Calculated properties

- cyclo[CCH(O)CHCHCH]* + O* → cyclo[C(O)CCHCHCH]* + OH* on Cu(111): rev-vdW-DF2 C–H distance in the transition state, breaking bond 1.28 Å, H-O separation at the saddle point for the nascent bond 1.38 Å, magnitude of the TS imaginary frequency with the slab atoms held fixed 950 cm^-1, q_ads(TS), net Bader charge -1.70 e, ΔE_ZPE‡ for the forward reaction -0.15 eV
- reaction Cu(Cp)* → Cu(cyclo[CCHCHCHCH])* + H* on Al/Cu-terminated θ-CuAl2(101): rev-vdW-DF2 C–H distance in the transition state, breaking bond 1.76 Å, magnitude of the TS imaginary frequency with the slab atoms held fixed 1067 cm^-1, q_ads(TS), net Bader charge -1.75 e, ΔE_ZPE‡ for the forward reaction -0.17 eV
- Rh(hfac)(CO)2* → Rh(CF3C(O)CC(CF3)O)(CO)2* + H* on Rh(211) at 4.5 Si per nm² precoverage, 1.78 nm² cell, hfac: hexafluoroacetylacetonate: rev-vdW-DF2 C–H distance in the transition state, breaking bond 1.56 Å, magnitude of the TS imaginary frequency with the slab atoms held fixed 884 cm^-1, q_ads(TS), net Bader charge -2.36 e, ΔE_ZPE‡ for the forward reaction -0.17 eV
- reaction Ir(CH2CHCHCH2)(Cp)* → Ir(cyclo[CCHCHCHCH])(CH2CHCHCH2)* + H* on Ir(100): rev-vdW-DF2 C–H distance in the transition state, breaking bond 1.40 Å, magnitude of the TS imaginary frequency with the slab atoms held fixed 457 cm^-1, q_ads(TS), net Bader charge 0.17 e, ΔE_ZPE‡ for the forward reaction -0.10 eV
- *CH3CH2I → *CH3CHI + *H on C2H5*-precovered Ru(0001), 4.9 C2H5* nm⁻², 1.02 nm² cell: rev-vdW-DF2 (remark: the layer has a lower arrangement that the search missed; the barrier may be too high, as the path starts above the reactants' lowest state; the layer rearranges into a higher form than its reference, and a lower one may exist; the search may have missed a lower arrangement of the layer; a reactant or product has no intact minimum) C–H distance in the transition state, breaking bond 1.46 Å, magnitude of the TS imaginary frequency with the slab atoms held fixed 904 cm^-1, q_ads(TS), net Bader charge -0.08 e, ΔE_ZPE‡ for the forward reaction -0.15 eV
- the reaction Ru(CH3CH(CH2)CH3)F4* → Ru(CH3C(CH2)CH3)F4* + H* on Al/Ru-terminated RuAl(110): rev-vdW-DF2 C–H distance in the transition state, breaking bond 1.80 Å, magnitude of the TS imaginary frequency with the slab atoms held fixed 472 cm^-1, q_ads(TS), net Bader charge -2.23 e, ΔE_ZPE‡ for the forward reaction -0.19 eV
- the reaction cyclo[C(CH3)CH2CH2CH2CH]* → cyclo[C(CH3)CH2CH2CHCH]* + H* on Hf/N-terminated HfN(100): rev-vdW-DF2 C–H distance in the transition state, breaking bond 1.67 Å, magnitude of the TS imaginary frequency with the slab atoms held fixed 806 cm^-1, q_ads(TS), net Bader charge -1.15 e, ΔE_ZPE‡ for the forward reaction -0.14 eV
- surface reaction Mo((CH3)3CN)2(N(CH3)2)2* -> Mo(CH3C(CH2)(CH3)N)((CH3)3CN)(N(CH3)2)2* + H* on CH3/Mo(110) at 5.7 CH3 per nm², 1.75 nm² cell: rev-vdW-DF2 (remark: getting through the layer probably has a higher barrier) C–H distance in the transition state, breaking bond 1.56 Å, magnitude of the TS imaginary frequency with the slab atoms held fixed 1121 cm^-1, q_ads(TS), net Bader charge -1.66 e, ΔE_ZPE‡ for the forward reaction -0.05 eV
- H transfer from adsorbed CpH to the Si/Ti-terminated Ti5Si3(0001) surface to form adsorbed Cp: rev-vdW-DF2 (remark: the program warned about an electronic state) C–H distance in the transition state, breaking bond 1.45 Å, magnitude of the TS imaginary frequency with the slab atoms held fixed 839 cm^-1, q_ads(TS), net Bader charge -0.87 e, ΔE_ZPE‡ for the forward reaction -0.11 eV
- Ni(CH2CHCH2)2* → Ni(CH2CHCH2)(CH2CCH2)* + H* on the Si-terminated NiSi2(111) surface with 5.2 CH3/nm² preadsorbed, 1.15 nm² cell: rev-vdW-DF2 (remark: the surface itself rearranges) C–H distance in the transition state, breaking bond 1.54 Å, magnitude of the TS imaginary frequency with the slab atoms held fixed 1146 cm^-1, q_ads(TS), net Bader charge -1.86 e, ΔE_ZPE‡ for the forward reaction -0.17 eV
- elementary step CH2* + * → CH* + H* on Ni2Al3(10-11) with Al termination: rev-vdW-DF2 C–H distance in the transition state, breaking bond 1.60 Å, magnitude of the TS imaginary frequency with the slab atoms held fixed 1123 cm^-1, q_ads(TS), net Bader charge -2.14 e, ΔE_ZPE‡ for the forward reaction -0.15 eV
- the reaction Pt(CH3)3(Cp)* → Pt(CH2)(CH3)2(Cp)* + H* on Pt(111): rev-vdW-DF2 C–H distance in the transition state, breaking bond 1.61 Å, magnitude of the TS imaginary frequency with the slab atoms held fixed 953 cm^-1, q_ads(TS), net Bader charge 0.35 e, ΔE_ZPE‡ for the forward reaction -0.11 eV
- reaction Co(iPr-amd)2* → Co(CH3CH(CH3)NC(CH3)NC(CH3)CH3)(iPr-amd)* + H* on Co/Si-terminated CoSi(100) precovered with 1.9 N(CH3)2 per nm², 1.56 nm² cell, iPr-amd: N,N'-diisopropylacetamidinate: rev-vdW-DF2 (remark: the barrier may be far too high, as the path may not begin at the reactant's lowest pose) C–H distance in the transition state, breaking bond 1.51 Å, magnitude of the TS imaginary frequency with the slab atoms held fixed 776 cm^-1, q_ads(TS), net Bader charge -1.64 e, ΔE_ZPE‡ for the forward reaction -0.17 eV